Simulation summary

HSE06+D3 gives Zn9O8(OH)F (space group P1) a formation energy of -1.54 eV per atom.